## Br4 Fr1 K2 Rb1 in P2/m, no. 10
r²SCAN results
average electron effective mass: 0.38 m_e

## ScAsS3 in P21/m
rVV10 results
average electron effective mass: 0.64 m_e

## F1 Ga1 S1 in Pnnm, no. 58, ultrathin sheet, 2 layers
rVV10 results
average electron effective mass: 0.31 m_e

## Ge1 In1 O3 in P-31m, no. 162
r2SCAN-L results
average electron effective mass: 0.25 m_e

## Bi1 Sb1 Se3 in Pmn2_1, no. 31, ultrathin sheet, 2 layers
SG4 results
average electron effective mass: 0.18 m_e

## Cs2AgCuO4 in Amm2
GGA-PBEsol results
remark: doubtful
average electron effective mass: 2.94 m_e

## As1 Au1 O4 in C2/c, no. 15
HSE06 results
remark: doubtful
average electron effective mass: 1.98 m_e

## H1 Te2 V1 in R3m, no. 160
HISS results
average electron effective mass: 0.58 m_e

## Cu2 La1 O4 Y1 in P-3m1, no. 164
GGA-PBEsol results
average electron effective mass: 0.85 m_e

## Be1 Se2 Te1 Zn2 in Cm, no. 8
mBEEF results
average electron effective mass: 0.17 m_e

## Al1 Ga1 Hg1 Se2 Te2 in P1, no. 1
LDA results
average electron effective mass: 0.12 m_e

## Be1 S4 Zn3 in P-43m, no. 215
OFR2 results
average electron effective mass: 0.23 m_e